DFT results

crystal & space group & case & functional & remark & magnetization M [μ_B/atom] & lab value \\
\hline
MnKP & P4/nmm, tetragonal & biaxially strained by +3% in the (001) plane, cell otherwise fixed & LDA & not the ground state & 0.53 & - \\
Ni$_5$Pt$_3$CoFe$_3$ & Pmm2, orthorhombic & biaxially strained by +3% in the (001) plane, cell otherwise fixed & PW91 & - & 1.25 & - \\
Ni$_6$La$_2$Ba$_4$O$_{13}$ & Fmmm, orthorhombic & - & r²SCAN & - & 0.46 & - \\
Mn2TiSnO6 & R3 & on the lattice of Mn2ZrSnO6 & LDA+U & - & 0.00 & - \\
NiIr$_2$Fe & P4/mmm, tetragonal & - & GGA-PBE & not the ground state; doubtful & 0.44 & - \\
K2CuF4 & I4/mmm & - & HSEsol & not the ground state & 0.00 & - \\
Mn$_2$LaGe$_2$ & I4/mmm, tetragonal & opposite spins on successive (001) layers & GGA-PBE & - & 0.00 & Mn2LaGe2 (I4/mmm): saturation moment per atom 0.62 μB (single crystal, 0 K, magnetization) \\
CrNbN$_2$ & P$\bar{6}$m2, hexagonal & keeping the NbVN$_2$ lattice & GGA-PBEsol & - & 0.15 & - \\
Heusler AlPd$_2$Mn & - & - & GGA-PBEsol & - & 1.01 & - \\
ReSnS$_3$Se & P3m1, trigonal & - & rev-vdW-DF2 & - & 0.14 & - \\
CrKP$_2$O$_7$ & C2, monoclinic & - & HSE06 & - & 0.27 & - \\
AuFe$_3$La$_2$Si$_4$ & P$\bar{4}$m2, tetragonal & - & LDA & not the ground state; doubtful & 0.11 & - \\
Co$_2$NF & R3m, rhombohedral & - & LDA & - & 0.45 & - \\
TiV2NbO8 & Cmm2 & +1.5% shear strain between [001] and [100] & GGA-PBEsol & - & 0.25 & - \\
NiO (nickel monoxide) & R$\bar{3}$m, rhombohedral & uniaxial [11$\bar{2}$0] strain of +2% & PBEsol+U & - & 0.00 & - \\
V2NbMoO8 & Cmmm & - & LDA & - & 0.26 & - \\